Computed values

Ga4HgP4Se in R3m, rhombohedral was studied in HSE06 hybrid DFT, where its volume per atom equals 21.8 A^3/atom. Cd4MgS5 in I-4m2, tetragonal was studied in r2SCAN meta-GGA, where its volume per atom equals 24.8 A^3/atom. CsH2I in Pmmn, orthorhombic was studied in DFT (PBEsol), where its volume per atom equals 29.3 A^3/atom. Mo4WTa5 in P4/mmm, tetragonal was studied in DFT (PBEsol), where its volume per atom equals 16.4 A^3/atom.